{"formula": "bare W(110)", "case": "surface W atom (bonded to 10 W, and to 2 C and Ru of the adsorbate; level with the adsorbate-free surface's top heavy atom) beside the adsorbed product of the step Ru(dmbd)(CO)3 → Ru(dmbd)(CO)2* + CO* (dmbd = 2,3-dimethylbutadiene), coverage 0.88 per nm²", "xc": "r2SCAN on r2SCAN+rVV10 geometries", "remark": "the product may have lower forms", "Bader effective charge of tungsten in the ground state [e]": 0.50, "q_Bader(W) with the core hole (hole charge included) [e]": -0.10}
{"formula": "solid Rh(C9H15O2)3 (C9H15O2 has SMILES CCCCC(C(C)=O)=C(C)[O-])", "case": "hypothetical molecular crystal isostructural with its cobalt counterpart, space group P-1, 2 formula units per primitive cell", "xc": "PBE0-D4//rev-vdW-DF2", "remark": "the same calculation in rev-vdW-DF2 missed its lab check on differences between like compounds", "energy of sublimation in the static-lattice approximation [kJ mol⁻¹]": 173.5, "estimated sublimation enthalpy ΔH_sub at 298 K (static ΔE_sub − 2RT) [kJ mol⁻¹]": 168.6, "D4 vdW part of the vibrationless sublimation energy [kJ mol⁻¹]": 202.1}